{"compound": "Sr6CaSn3N2", "space_group": "Cmmm", "method": "HSE06 hybrid DFT", "calculated band gap [eV]": 0.00}
{"compound": "BaCoF5", "space_group": "C2/m, no. 12", "method": "r2SCAN+U", "electrons per atom (filled shells, Ba 5p)": 6.0, "band centre from the valence band top (filled shells, Ba 5p) [eV]": -9.10, "electrons per atom (filled shells, Co 3d)": 6.6, "band centre from the valence band top (filled shells, Co 3d) [eV]": -4.42, "electrons per atom (filled shells, F 2p)": 5.7, "band centre from the valence band top (filled shells, F 2p) [eV]": -2.09}